SevenNet-0 (machine-learned potential) gives rhombohedral Sn2BiNbO6 in R3 (remark: doubtful: it includes the strain energy of another functional's geometry) a formation energy per atom of -1.7 eV atom⁻¹.
GGA-PBEsol gives orthorhombic TiHfZrNbO8 in Pmmm a formation energy per atom of -3.1 eV atom⁻¹.
r²SCAN gives monoclinic Hf2N2O in C2/m a formation energy per atom of -2.4 eV atom⁻¹.
r²SCAN gives monoclinic Hf2Ta3Nb3C8 in Cm a formation energy per atom of -0.8 eV atom⁻¹.
LDA predicts that rhombohedral Pb2STe in R-3m (remark: doubtful: it includes the strain energy of another functional's geometry) has a formation energy per atom of -0.5 eV atom⁻¹.
r²SCAN+rVV10 gives an atomically thin sheet of HfSnPt2S8 (remark: doubtful: it includes the strain energy of another functional's geometry) a formation energy per atom of -0.8 eV atom⁻¹.
PET-MAD-S 1.6 (machine-learned potential) gives rhombohedral MgY2 in R32 a formation energy per atom of 0.1 eV atom⁻¹.
LDA predicts that rhombohedral MgScGaO4 in R3m (remark: doubtful: it includes the strain energy of another functional's geometry) has a formation energy per atom of -3.0 eV atom⁻¹.
GGA-PBE predicts that monoclinic Cu2In2SSe3 in C2 has a formation energy per atom of -0.5 eV atom⁻¹.
GGA-PBEsol gives rhombohedral ZnTlGaO4 in R3m a formation energy per atom of -1.4 eV atom⁻¹.
GGA-PBEsol gives orthorhombic SnSi3CGe3 in Amm2 a formation energy per atom of 0.2 eV atom⁻¹.
GGA-PBE gives MnGe in P213 a formation energy per atom of -0.1 eV atom⁻¹.